Calculated properties

We ran transition-state theory on r2SCAN+rVV10 on the reaction O-H* + HfCp2Me2 → O-Hf(C5H5)2Me* + CH4 (HfCp2Me2 = bis(cyclopentadienyl)dimethylhafnium) at a full inhibitor layer of bis(dimethylamino)dimethylsilane (bound by SiMe2(NMe2)2 + H* → SiC4H12N* + C2H7N; 2.1 per nm²), less one molecule per cell, on a-SiO2 with a surface OH coverage of 4.1 per nm² (1.45 nm² surface unit cell, gas-phase pressure of 10 Pa) (remark: not checked against measurements; one patch of a glass that a learned potential made; the reference layer relaxed to a lower form; the slab has a lower form; with estimated vibrations) and found that its Ea(from adsorbed state, 250 °C) in the Arrhenius rate law is 0.77 eV, its base-10 logarithm of the Arrhenius A factor for reaction from the adsorbed precursor state in s⁻¹ at 250 °C is 12.3, its log10[k(250 °C)/s⁻¹] for the adsorbed precursor state reacting is 4.9, its log10 of the reverse rate constant in s⁻¹ at 250 °C is -9.6, its base-10 logarithm of the Arrhenius A factor for release of the gaseous product from the surface, in s⁻¹, at 250 °C is 12.6 and its log10[k_des(product) (s⁻¹)] at 250 °C is 12.7.